Simulation summary

Crystal, Symmetry, System, Functional, Result, experiment
Zn2SeS, P3m1, -, r2SCAN+rVV10, bulk modulus K 73 GPa, -
MgHfN2, I41/amd, -, r²SCAN, net spin moment 0.00 μB per atom, -
orthorhombic GeS, Pnma, -, strained cells' stresses (r2SCAN+rVV10), longitudinal modulus used as AMSET input 62 GPa, -
LiFe2F6, P42nm, -, Boltzmann equation in r2SCAN+U, "relative contribution of phonon coherences to the lattice thermal conductivity at room temperature (BTE, r2SCAN+U) 16.18 %; mode-averaged phonon linewidth normalized by frequency at room temperature in r2SCAN with a Hubbard U correction 3.8 %", -
(110) Fe2CoSn3 surface, Cmmm, -, r²SCAN, specific surface energy 0.91 J m⁻², -
InNb3O9, P21, -, DD-r2SCANH with spin-orbit coupling, theoretical band-gap energy 4.76 eV, -
CsLaCdTe3, Cmcm, -, r2SCAN+rVV10, theoretical density 5.40 g/cc; E_hull (compound itself excluded from the hull) -20 meV per atom; cohesive energy per atom 3.68 eV/atom, "density 5.404 g/cm³ (orthorhombic, calculated from X-ray cell)"
CsBiMo2O8, P2/c, "temperature: 600, bands: hse06, carriers: electrons, doping: 19", phonons at Γ and the response to a field (r2SCAN), effective polar optical phonon energy 27 meV, -
WRh2Zn, P4/mmm, -, r²SCAN, transport spin polarization (negative if minority spins dominate) 0.00 %; minimum plasma energy ħω_p over all directions 6.18 eV; largest plasma energy ħω_p along any direction 6.64 eV; ρλ product 8.1 10⁻¹⁶ Ω m²; ρλ along the best axis 7.6 10⁻¹⁶ Ω m²; (ρλ)_max (worst axis) 9.5 10⁻¹⁶ Ω m², -
Li2CN2, I4/mmm, -, r²SCAN, "lattice thermal conductivity along the most conductive direction at room temperature (BTE, r2SCAN) 16.01 W/m-K", -
CuHgMn2O6, P1, -, r2SCAN+U, average volume per atom 10.7 A^3/atom, -
Fe2Co4GaSi, R-3m, -, r²SCAN, maximum local magnetic moment 3.00 Bohr magnetons; volume magnetization μ_0M 1.44 T; absolute value of the spin polarization at E_F 100 %; energy of the lowest non-ferromagnetic order relative to the ferromagnetic state 181 meV per magnetic atom, -